DFT results

Task: estimate the r2SCAN ΔSCF on r2SCAN+rVV10 geometries result for a C atom (bonded to 2 H and 2 C; one of 2 alike) of intact adsorbed BuSH on bare NiAl(110) surface (1.08 nm⁻² coverage) (remark: not checked against measurements; the hole is probably overscreened in this small cell).
Answer: core-level C 1s binding-energy shift (relative to C bonded to 2 H and 2 C in gaseous BuSH, 1.52 and 1.53 Å from its heavy neighbours, after adding the adsorbate-free surface's work function) -0.74 eV and final-state (screening) part of the C 1s shift (relative to C bonded to 2 H and 2 C in gaseous BuSH, 1.52 and 1.53 Å from its heavy neighbours, after adding the adsorbate-free surface's work function) -1.57 eV

Task: estimate the HSE06 on r2SCAN+rVV10 geometries result for the 180° polarization domain wall on (21-30) in wurtzite-structure ZnO (IDB*, kink density 1 per 2.5 cells, wall displacement via kink migration) (remark: not checked against measurements).
Answer: domain wall energy density 163.4 mJ/m² and barrier to domain-wall propagation by one step, whole wall moving together 86.8 mJ/m²

Task: estimate the ωB97M-V//r2SCAN+rVV10 result for the ligand transfer Cl* + Hacac → acac* + HCl, which hands acac to a top Mg atom (originally bonded to 5 Cl) on MgCl2(10-14) surface (1.56 nm^2 surface supercell) (remark: r2SCAN+rVV10 missed its lab check on barriers; a higher saddle may lie on the way; a lower path may exist; the saddle may be that of another motion).
Answer: E_a from the adsorbed state 1.64 eV, transition-state energy relative to the separated reactants 0.27 eV and energy barrier of the back reaction from the adsorbed products 0.10 eV

Q: What does r²SCAN give for Co in solid solution in NTa2 (P-31m, trigonal) (element-rich limits at μ_i = μ_i(pure element) or where a vacancy formation energy reaches zero, other compounds neglected) (remark: not checked against measurements)?
A: The Q_int (equilibrium, Ta-rich, from the most stable site) is 3.35 eV and the Q_int (equilibrium, N-rich, from the most stable site) is 4.90 eV.